| Crystal | Symmetry | System | Theory | Bulk modulus B_0 [GPa] | observed |
|---|---|---|---|---|---|
| trigonal Sn₃Ge₂Si | P3m1 | - | GFN1-xTB (tight binding) | 66 | - |
| monoclinic ordered HfGe₀.₅Si₁.₅ | C2 | - | PET-OMat-S (machine-learned potential) | 127 | - |
| trigonal Al₃P₂As | P3m1 | - | PBEsol+D3(BJ) | 86 | - |
| monoclinic Al₇P₆As | Cm | - | PET-MAD-S 1.6 (machine-learned potential) | 78 | - |
| trigonal Al₂GaAs₃ | P3m1 | same cell size and shape as GaAl₂P₃ | GGA-PBEsol | 115 | - |
| hexagonal trilithium bismuthide (Li₃Bi) | P6₃/mmc | - | DFT-LDA | 29 | - |
| tetragonal Zr₅C₂N₃ | I4/mmm | - | MACE-MPA-0 (machine-learned potential) | 256 | - |
| trigonal Ga₃PAs₂ | P3m1 | same cell size and shape as In₃PAs₂ | PET-MAD-S 1.6 (machine-learned potential) | 25 | - |
| rock-salt ZrC | Fm-3m | - | DFT-LDA | 249 | bulk modulus = 214.2 GPa (NaCl type (B1), 298 K, sample density 6.118 g/cm3) |
| fcc titanium | - | - | GGA-PBE | 108 | Ti (hcp, P63/mmc): bulk modulus = 110 GPa |
| tetragonal Cd₄YPO₄ | P4/mmm | - | r2SCAN meta-GGA | 100 | - |
| cubic platinum (Pt) | Fm3̄m | - | GGA-PBEsol | 290 | bulk modulus = 275.3 GPa |